Simulation summary

compound & space group & theory & calculated difference between the minimum direct gap and the fundamental gap with the TASK functional [eV] \\
\hline
Ag2PS3 & P21/c & TASK & 0.00 \\
CaMg2P2 & P-3m1 & TASK & 1.02 \\
ordered AgZnGe0.5Si0.5Te3 & P21 & TASK & 0.05 \\
CaYZnGaAs2O2 & R3m & TASK & 0.00 \\
IrSiSe3 & P-31m & TASK & 0.12 \\
HgTiO3 & R3c & TASK & 0.00 \\
Sb2SiO5 & Cmc21 & TASK & 0.09 \\
ScAl3C3 & P63/mmc & TASK & 1.47 \\